DFT results

## chalcopyrite-type LiPN$_2$
DFT-r2SCAN results
density: 2.93 g/cm³

## tetragonal cobalt vanadium oxide (Co$_2$VO$_4$) [I4$_1$/amd]
r2SCAN+U results
density: 5.26 g/cm³
energy above competing phases: 46 meV/atom